First-principles data

Within HSE06, an Au atom occupying a Zn lattice site in zinc-blende ZnPo (1 out of 16) is found to have a calculated widest gap near the Fermi level of 0.206 eV and a calculated gap between filled and empty levels of 0.000 eV.

A Pb atom occupying a Sn lattice site (site 2 of 3) in Sn3Si13 [No. 6] (1 out of 6) was studied in HSE12s+SOC, where its calculated widest gap near the Fermi level equals 0.280 eV and its calculated gap between filled and empty levels equals 0.280 eV.

FrLuS2 [No. 194] was studied in PBEsol, where its calculated widest gap near the Fermi level equals 1.791 eV and its calculated gap between filled and empty levels equals 1.791 eV.

A neutral Ag vacancy in Cs2AgF5 [No. 123] (32-atom supercell) was studied in r2SCAN (remark: doubtful: the result may have an error that comes from the set-up or the analysis), where its calculated widest gap near the Fermi level equals 0.301 eV.

Within r2SCAN+D4, In2Al5P3Sb4 [No. 8] is found to have a calculated widest gap near the Fermi level of 0.206 eV and a calculated gap between filled and empty levels of 0.206 eV.

AgZn2InTe4 [No. 121] was studied in DD-RSH-CAM, where its calculated widest gap near the Fermi level equals 1.749 eV and its calculated gap between filled and empty levels equals 1.749 eV.

A Sb atom occupying a Se lattice site (site 2 of 4) in Ge8S3Se4Te [No. 8] (1 out of 12) was studied in LDA, where its calculated widest gap near the Fermi level equals 0.238 eV and its calculated gap between filled and empty levels equals 0.000 eV.

Within TASK, a Bi atom occupying a Te lattice site (next to 3 Be and 1 Zn) in BeZnTe2 [No. 31] (1 out of 16) is found to have a calculated widest gap near the Fermi level of 2.727 eV and a calculated gap between filled and empty levels of 0.000 eV.

Hf3ZrS5Se3 [P3m1] was studied in MS1, where its calculated widest gap near the Fermi level equals 0.426 eV and its calculated gap between filled and empty levels equals 0.426 eV.

Within HSE06, stannite Cu2ZnSiTe4 [I-42m] is found to have a calculated widest gap near the Fermi level of 1.039 eV and a calculated gap between filled and empty levels of 1.039 eV. In experiments on it, the band gap is 1.47 eV (tetragonal).

tetragonal BaTiO3 was studied in AM05, where its calculated widest gap near the Fermi level equals 1.762 eV and its calculated gap between filled and empty levels equals 1.762 eV. Measurements on it find a band gap of 3.3 eV (tetragonal).

CaV2O5 [No. 11] was studied in DD-RSH-CAM, where its calculated widest gap near the Fermi level equals 5.332 eV, its calculated gap between filled and empty levels equals 5.332 eV and its largest spin moment on one atom equals 0.815 μB.

Within HSE06, a Bi atom occupying a Te lattice site (site 2 of 3) in Mg3Cd2ZnTe6 [No. 115] (1 out of 24) (remark: doubtful) is found to have a calculated widest gap near the Fermi level of 1.250 eV, a net spin moment of the cell of 1 μB and a largest spin moment on one atom of 0.333 μB.

Within HSE06, SnSb2Te4 [No. 166] is found to have a calculated widest gap near the Fermi level of 0.531 eV and a calculated gap between filled and empty levels of 0.531 eV.

Neutral antisite Ir on the Ta sublattice in TaIrO4 [No. 12] (48-atom supercell) was studied in HSE06 (remark: doubtful), where its calculated widest gap near the Fermi level equals 0.704 eV.

Within HSE06, Si substituting for Al (site 2 of 3) in In2Ga2Al3N7 [R3m] (11.1% Si) is found to have a calculated widest gap near the Fermi level of 1.516 eV and a calculated gap between filled and empty levels of 0.000 eV.